Calculated properties

- clean Ru(0001) surface, surface Ru atom (bonded to 9 Ru, and to N and Zr of the adsorbate; 0.2 Å above the adsorbate-free surface's top heavy atom) beside intact adsorbed Zr(NMe2)4, coverage 0.99 per nm²: r2SCAN+rVV10 shortest Ru-Ru bond distance 2.63 angstrom, largest bonded Ru–Ru distance 2.88 angstrom, bond length between surface Ru and adsorbate N 2.23 angstrom, bond length between surface Ru and adsorbate Zr 2.86 angstrom